Simulation summary

a-Hf₂Si₂O₅N₂, reaction Si-O + HCl → Si-Cl + H-O of one molecule with one Si-O bond, attack on Si bonded to 3 O and 1 N, cleaving one 1.61 Å bond to O that bridges 2 Si at 176°, site chosen for low TS energy by r²SCAN+rVV10 (remark: a learned potential made the glass; the attacked bond doesn't fully break; a higher saddle may lie on the way) => zero-point correction to the transition-state energy (relative to the free gas and the empty glass) 0.00 eV